Computed values

crystal & space group & system & method & result \\
\hline
TiNbSiGe & Cm & neutral Ti vacancy, 32-atom cell & r2SCAN+SOC & D(E) averaged from about 0.4 eV below to about 0.4 eV above E_F 0.465 states/eV per atom \\
M-type LuTaO4 & C2/c & (010) surface, 5.4 Å film & SevenNet-l3i5 (machine-learned potential) & surface formation energy 1.3 J/m2 \\
SnSiO4 & Cmmm & (010) surface, 6.4 Å film & LDA & mean distance to the closest neighbouring atom 1.837 Å; slab thickness between the outermost nuclei 5.765 Å; shortest interatomic distance 1.724 Å \\
trigonal Pt2Ga3 (0001) surface & P-3m1, trigonal & 20.9-Å-thick slab & PBE & D(E) averaged from about 0.2 eV below to about 0.2 eV above E_F 0.207 states/eV per atom \\